With r²SCAN+rVV10, we obtain for 1,3-dimethylimidazol-2-ylidene adsorbed on bare Cu2O(111) (coverage 0.81 per nm², intact) (remark: at best metastable, as a reacted form is lower in r2SCAN+rVV10) a shortest interfacial C-Cu bond, adsorbate C to substrate Cu of 1.89 Å and a largest-magnitude change in C-N bond length on adsorption (signed) of -0.010 Å.